## Zn_Hf near the a-HfO2/a-In3GaZn2O8 interface, a-HfO2 side, 5.8 Å from interface 2, site with 6 O nearest neighbors
TASK results
remark: one site in one model; the same calculation in HSE06 missed its lab check
ε(0/-2) − E_VBM, a-In3GaZn2O8: 0.29 eV

## surface dissociation step SiClF* + * → SiF* + Cl* on Ni/Si-terminated NiSi(111)
rev-vdW-DF2 results
remark: not checked against measurements
energy change of the surface reaction, each species adsorbed on its own: -0.73 eV

## bare CoSi2(111), ending in a Si-Co-Si trilayer, O atom (bonded to 2 H, and to Si of the surface) of intact adsorbed H2O, coverage 0.91 per nm²
r2SCAN ΔSCF on r2SCAN+rVV10 geometries results
remark: not checked against measurements
shift in O 1s core ionisation energy (binding energy plus adsorbate-free surface work function) relative to oxygen attached to 2 H in H2O gas: -0.50 eV
initial-state component of the O 1s XPS chemical shift with respect to O coordinated by 2 H in gaseous H2O, after addition of the adsorbate-free substrate's work function: 3.62 eV
relaxation contribution to the O 1s chemical shift relative to O bonded to 2 H in the free H2O molecule, after addition of the adsorbate-free substrate's work function: -4.12 eV

## Sc in place of Al at the 180° domain wall on (21-30) in wurtzite AlN, an IDB* with a kink every 2½ cells, whose step moves those kinks, charge 0, one defect per 82 Å² of wall
r2SCAN on r2SCAN+rVV10 geometries results
remark: not checked against measurements
defect binding energy at the domain wall, where positive values favour binding: 0.068 eV
magnitude of ΔE between the domains on either side of the wall: 0.000 eV

## gas-phase dissociative ionization e⁻ + SnMe3(OMe) → SnMe3 + OCH3⁺ (rearranged) + 2 e⁻
B2GP-PLYP-D3(BJ)//ωB97X-D3(BJ) results
remark: not checked against measurements
thermochemical threshold Eth(0 K): 10.71 eV

## a-In2O3, O atom (neighbours In at 2.05 Å (which has 4 O), In at 2.12 Å (6 O), In at 2.20 Å (5 O); 2.12 Å from the defect) at an O vacancy (charge +2; the missing O was bonded to 4 In; nearest metals In at 2.2 Å, In at 2.5 Å, In at 2.9 Å, In at 3.0 Å and In at 3.6 Å)
LAK ΔSCF on r2SCAN geometries results
remark: not checked against measurements; a learned potential made the glass; without the cell's charged background, about 0.2 eV higher per unit of positive charge
O 1s chemical shift in binding energy, referenced to the average of all O sites in the defect-free film: 0.58 eV

## Ge(100)-(2×1) with 0.5 ML OH and 0.5 ML H (one of each on every dimer, OH all on one side of the row), band of the symmetric Mo-O stretch of O bonded to Mo (one mode per cell) at the reacting site after the step O-H* + MoO2Cl2 → O-MoO2Cl* + HCl, cell covering 1.3 square nanometres
rev-vdW-DF2 results
remark: the product may have lower forms
harm. freq.: 960 cm^-1

## O-terminated TiN(111) with 1 ML O on the sites of the next N layer and H on 1/3 of the O atoms, reaction OH* + BuSH → SBu* + H2O (BuSH = butanethiol), cell footprint 0.93 nm²
r2SCAN+rVV10 results
zero-point energy difference between the transition state and the separated reactants: 0.10 eV

## SiO2(101) (α-cristobalite, 4.9 single silanols/nm²), band of the Si-O stretch of OH bonded to Si (mixed with the bend of OH bonded to Si; motion of the slab's own bonds; 3 modes per cell) at the reacting site before the step Hf-O-H* + HfCl4 → Hf-O-HfCl3* + HCl (earlier: HfCl4 binds at O-H and loses Cl as HCl, then H2O replaces the grafted group's Cl with OH, releasing HCl (three times)), cell covering 1.6 square nanometres
DFT (PBEsol) results
remark: not checked against measurements; rough, from few k-points
in-plane IR intensity per cell (x + y): 310 km/mol

## reaction AlH(dmap)* → AlH* + dmap* on Cu(111), dmap: 1-dimethylamino-2-propoxide
optB88-vdW//rev-vdW-DF2 results
remark: this method puts whole depositions too far uphill
energy change of the surface reaction, each species adsorbed on its own: 1.35 eV

## W [Im-3m], free-standing (110) nanofilm (thickness 0.67 nm), 3 ML thick
DFT (r2SCAN) results
geometry-optimised interlayer separation (layers 1 and 2 from the top): 2.172 Å
geometry-optimised interlayer separation (layers 2 and 3 from the top): 2.172 Å

## unsaturated bond on a C atom bonded to three Si atoms, close to the interface of SiO2 on 4H-SiC(11-20), 0.9 Å into the 4H-SiC from interface 2, Fermi level at the VBM of 4H-SiC, against H2 molecules
HISS results
remark: one site in one model; not checked against measurements
E_f from the H-passivated site, q = +1: 2.11 eV
E_f from the H-passivated site, q = 0: 2.07 eV
E_f from the H-passivated site, q = -1: 4.47 eV

## gaseous Ir(acac)(cod), acac: acetylacetonato, cod: 1,5-cyclooctadiene
PBE0-D3(BJ) results
molecular dipole: 1.96 D
HOMO energy, E_HOMO: -5.60 eV
theoretical ΔE_HOMO-LUMO: 4.29 eV
zero-point vibrational energy (ZPVE): 780.5 kJ/mol
standard molar entropy at 298 K: 527 J/(mol K)
harmonic IR peak position of the most intense band: 1634 cm^-1

## alpha-Al2O3 [R-3c], vacancy of Al, charge -1, spin 1, about C1 symmetry, nucleus: Al with 6 O at 1.76 to 2.08 Å, 1.94 Å from the atom with the most spin, mean of 2 alike
hybrid DFT (HSE06) results
quadrupole coupling constant CQ(²⁷Al): -5.88 MHz
η: 0.40
local spin population from Voronoi analysis: -0.006 electrons
atomic s spin population ρs (PAW sphere): -0.002 electrons
net p-electron spin within the atom's projector augmented-wave sphere: -0.003 electrons
atomic d spin population ρd (PAW sphere): -0.001 electrons

## GaN, Sb_{N} center, charge +2, spin 1, about C1 symmetry, nucleus: Ga with 3 N at 1.91 to 1.92 Å and 1 Sb at 2.44 Å, 2.44 Å from the atom with the most spin
PBEsol on HSE06 geometries results
remark: the ground state is unsure
⁶⁹Ga quadrupolar coupling constant CQ: 23.4 MHz
local spin population from Voronoi analysis: 0.025 electrons

## Si, H_{i}–Pt_{Si}, charge 0, spin 1/2, about Cs symmetry, nucleus: Pt with 1 H at 1.62 Å and 4 Si at 2.37 to 2.38 Å, part of the defect and with the most spin
DD-PBE0 on HSE06 geometries results
local spin population from Voronoi analysis: 0.184 electrons